{"compound": "hexagonal actinium(III) chloride", "space_group": "No. 176", "system": "point defect V_{Ac}, at the defect's most favorable μ limit", "method": "r2SCAN+rVV10 with HSE06 band edges", "remark": "further charges may be stable", "formation energy for EF in the middle of the band gap [eV]": 1.69}
{"compound": "tetragonal silicon(IV) sulfide", "system": "point defect O_{S}, at the defect's most favorable μ limit", "method": "r2SCAN with HSE06 band edges", "formation energy for EF in the middle of the band gap [eV]": 0.51}
{"compound": "Be2TeSe", "space_group": "I-42d", "system": "interstitial H, in the growth that favours it most", "method": "r2SCAN with HSE06 band edges", "formation energy for EF in the middle of the band gap [eV]": 2.03}
{"compound": "monoclinic Rb2GeS3", "space_group": "No. 12", "system": "point defect H_{i}, at the defect's most favorable μ limit", "method": "r2SCAN+rVV10 with HSE06 band edges", "formation energy for EF in the middle of the band gap [eV]": 1.30}